1. Cd4Te3Se [P-43m], -1.5% biaxial strain in the (111) plane: PBE+D3(BJ) (remark: without LO-TO splitting) top optical phonon 175 cm-1
2. hexagonal Ga2AlP3 [P63mc]: r2SCAN mean electron mass 0.34 m_e
3. AlB5As6 [Pm], +3% biaxial strain in the (100) plane: HSE06@PBE calculated band gap 1.29 eV
4. cubic WCl6 [Im-3m], biaxially strained by -0.5% in the (001) plane: r2SCAN+rVV10 calculated band gap 2.09 eV
5. rhombohedral NaKTa2O6 [R3], 2 GPa: PBEsol calculated band gap 2.27 eV
6. In2Ga2SSe3, 2D slab, biaxial in-plane strain ε = -1.5%: HSE06@PBE calculated smallest direct gap 2.771 eV
7. trigonal AgCuClBr [P3m1]: PBE calculated smallest direct gap 0.704 eV
8. double perovskite Cs2AgAsCl6 [Fm-3m], ε = +2.4% along [001], all other strain components zero: HSE06@PBE calculated band gap 2.30 eV